Calculated properties

Task: estimate the r2SCAN+rVV10 result for acetylacetone (enol) adsorbed on GaN(10-10), with one OH on each top Ga and one H on each top N (molecular adsorption, coverage 1.01 nm⁻²).
Answer: deformation energy of the surface 0.13 eV, deformation energy of the adsorbate 0.04 eV, interaction energy of the deformed adsorbate and surface -0.94 eV and nonlocal dispersion term of the adsorption energy -0.38 eV

Task: estimate the PBEsol result for hcp-Hf symmetric tilt GB, GB plane (20-25), tilt axis [1-210] (remark: the same calculation in r2SCAN missed its lab check; a lower structure may exist).
Answer: grain boundary energy 0.669 J/m²

Q: What does HSE06 on r2SCAN geometries give for the recoil ejection of In from the surface of (110) face of In$_{0.5}$Ga$_{0.5}$As with no adsorbed species (recoil of an In lying 0.71 Å below the topmost atom (3 In-As bonds to the surface) at 25° to the outward normal, random open azimuth, 1.46 nm² supercell at 0 K) (remark: not checked against measurements)?
A: The frozen-atom removal energy (to take neutral In far away with every atom frozen) is 5.30 eV.

Q: What does HSE06-D3(BJ)//r2SCAN+rVV10 give for the etch step (*N)3SiF + HF(g) + HF(g) → (*N)2SiF2 + *NH + HF(g) (HF breaking the Si-N back bond, with a second HF as the proton's relay) on amorphous Si3N4 with 4.3 NH2 and 4.3 NH per nm² (at the Si that starts bonded to F at 1.61, N at 1.74, N at 1.74 and N at 1.75 Å, whose 1.74 Å bond breaks, 1.16 nm² cell) (remark: r2SCAN+rVV10 missed its lab check on barriers; a barrierless path may exist; a higher saddle may lie on the way; a lower path may exist; its edge-sharing tetrahedra may be unusually reactive; one patch of a glass that a learned potential made; one site of one small amorphous model; the surface is metastable, as it has a lower form)?
A: The transition-state energy (relative to the separated reactants) is 0.63 eV and the reverse barrier (from the adsorbed products) is 2.08 eV.

Task: estimate the HSE06 result for As on B's site next to a vacancy of B in cubic BAs in F-43m (in its lowest form at each charge) (remark: the spin is unsure; not checked against measurements).
Answer: lowest principal value of the elastic dipole (positive if it expands the crystal) (charge +1, Fermi level at the valence band top) 9.9 eV, middle principal value of the elastic dipole (positive if it expands the crystal) (charge +1, Fermi level at the valence band top) 10.3 eV and highest principal value of the elastic dipole (positive if it expands the crystal) (charge +1, Fermi level at the valence band top) 18.4 eV

Q: What does G0W0@ωB97X-D3(BJ)//ωB97X-D3(BJ) give for gaseous LaCl3(PH3) (name: trichloro(phosphine)lanthanum) (remark: not checked against measurements)?
A: The binding energy of occupied level 1 (counted from the highest, with levels of like energy grouped) is 11.0 eV, the binding energy of occupied level 2 (counted from the highest, with levels of like energy grouped) is 11.3 eV, the binding energy of occupied level 3 (counted from the highest, with levels of like energy grouped) is 11.8 eV, the binding energy of occupied level 4 (counted from the highest, with levels of like energy grouped) is 12.2 eV, the binding energy of occupied level 5 (counted from the highest, with levels of like energy grouped) is 15.3 eV and the binding energy of occupied level 6 (counted from the highest, with levels of like energy grouped) is 22.4 eV.

Q: What does PBEsol on HSE06 geometries give for the Se$_{\mathrm{Si}}$ defect in zinc-blende SiGe in #216 (an ordered alloy, charge +1, spin 1/2, about Td symmetry, nucleus: Ge with 4 Si at 2.40 Å, 6.6 Å from the atom with the most spin, mean of 12 alike)?
A: The net spin on the atom (in its Voronoi cell) is 0.001 electrons.

Task: estimate the transition-state theory on rev-vdW-DF2//r2SCAN+rVV10 result for the reaction O-VO(OiPr)2* + H2O → O-VO(OH)(OiPr)* + iPrOH (co-reactant's ligand exchange; following O-H* + VO(OiPr)3 → O-VO(OiPr)2* + iPrOH; the grafted V is bonded to one O of the surface) on α-cristobalite SiO2(101) with 4.9 single silanols per nm² (1.63 nm² cell) (remark: r2SCAN+rVV10 missed its lab check on barriers; the products lie above the transition state; the reference surface relaxed to a lower form).
Answer: log10 of the rate of crossing the barrier in s⁻¹ (from the gas at 1 Torr, per free site, 100 °C) 0.5, log10 of the rate of crossing the barrier in s⁻¹ (from the gas at 1 Torr, per free site, 200 °C) 0.5, log10 of the rate of crossing the barrier in s⁻¹ (from the gas at 1 Torr, per free site, 300 °C) 0.5, log10 of the rate of crossing the barrier in s⁻¹ (from the gas at 1 Torr, per free site, 400 °C) 0.6, log10 of the rate constant of crossing the barrier in s⁻¹ (from the adsorbed state, 100 °C) 3.4 and log10 of the rate constant of crossing the barrier in s⁻¹ (from the adsorbed state, 200 °C) 5.1

Q: What does HSE06 give for Hf on Al's site next to Zn on Al's site in alpha-Al2O3 in R-3c (in its lowest form at each charge) (remark: the supercell may bias an open shell's anisotropy; not checked against measurements)?
A: The lowest principal value of the elastic dipole (positive if it expands the crystal) (charge -1, Fermi level at the valence band top) is 20.0 eV, the middle principal value of the elastic dipole (positive if it expands the crystal) (charge -1, Fermi level at the valence band top) is 30.2 eV and the highest principal value of the elastic dipole (positive if it expands the crystal) (charge -1, Fermi level at the valence band top) is 35.2 eV.

Q: What does r2SCAN give for ScN in Fm-3m (in tension along [110], other stresses relaxed) (remark: past the first instability in r2SCAN)?
A: The true tensile stress (at 37.5% tensile strain) is 45.9 GPa.

Q: What does harmonic transition-state theory on optB88-vdW//rev-vdW-DF2 give for the surface reaction SiH$_{3}$Cl* → SiH$_{3}$* + Cl* on silicon-terminated TaSi$_{2}$(10-12) precovered with 3.9 N(CH$_{3}$)$_{2}$/nm² (cell cross-section 1.53 nm^2) (remark: the same calculation in rev-vdW-DF2 missed its lab check on clean surfaces' barriers; the layer rearranges into a higher form than its reference, and a lower one may exist)?
A: The log10 of the reaction probability per collision from the gas (300 °C, if the layer doesn't block it) is -10.6.

Task: estimate the ωB97X-D3(BJ) result for the reactant complex (RC) for the abstraction Ta(CH$_{3}$)$_{3}$Cl$_{2}$(g) + OH(g) → Ta(CH$_{2}$)(CH$_{3}$)$_{2}$Cl$_{2}$(g) + H$_{2}$O(g) (multiplicity: doublet).
Answer: C-H distance (bond that the reaction breaks) 1.10 Å, C-H Mayer bond order (bond that the reaction breaks) 0.94, O-H distance (bond that the reaction forms) 2.78 Å and O-H Mayer bond order (bond that the reaction forms) 0.00

Task: estimate the r2SCAN molecular dynamics result for the recoil ejection of Cl from the surface of initially bare Mo(100), then modified (added Cl: 2.5 per nm²) (kick along the outward normal to the Cl atom, which has 2 Cl-Mo bonds to the surface and is outermost, 0.79 nm² cell at 0 K, one trajectory after a recoil of 4.989 eV) (remark: the fragment may still share charge with the slab where its flight was stopped).
Answer: greatest force pulling the Cl back 2.26 eV/Å, rise of the Cl at the greatest force 0.60 Å, angle of its flight from the normal (as the Cl comes clear) 0 degrees, kinetic energy of its lateral motion (as the Cl comes clear) 0.00 eV, kinetic energy of the slab (as the Cl comes clear) 0.05 eV and largest displacement in the slab (as the Cl comes clear) 0.07 Å

Q: What does DD-PBE0 on HSE06 geometries give for La on Hf's site next to Si on Hf's site in monoclinic HfO2 in P21/c (charge 0, spin 1/2, about C1 symmetry, nucleus: O with 1 O at 2.10 Å and 3 Hf at 2.11 to 2.17 Å, with the most spin) (remark: a lower, rearranged state exists)?
A: The isotropic ¹⁷O hyperfine coupling a is -72.1 MHz, the axial ¹⁷O hyperfine coupling b (A∥ = a + 2b) is -87.5 MHz, the quadrupole coupling eQVzz/h of ¹⁷O is -7.50 MHz and the net spin on the atom (in its Voronoi cell) is 0.532 electrons.

Task: estimate the harmonic transition-state theory on rev-vdW-DF2 result for the reaction Si3H8* → SiH3SiHSiH3* + H* on Ru/Si-terminated CsCl-type RuSi(110) precovered with 3.1 PF3 per nm² (0.97 nm² cell) (remark: this method missed its lab check on clean surfaces' barriers; an adsorbate has partly split; it may split as it lands).
Answer: log10 of the forward rate constant in s⁻¹ (200 °C) 7.0, log10 of the forward rate constant in s⁻¹ (300 °C) 8.0 and log10 of the forward rate constant in s⁻¹ (400 °C) 8.7

Task: estimate the optB86b-vdW on r2SCAN geometries result for yttrium diffusion by exchange with a vacancy in AlTi$_{2}$N in #194 (Al-site substitutional–vacancy pair, vacancy also on the Al site) (remark: not checked against measurements; an upper bound; activation energies built on it missed their lab check).
Answer: migration barrier (within the (001) plane) 0.78 eV and top of the highest hop in which the guest moves (above the lowest guest-vacancy pair) 0.09 eV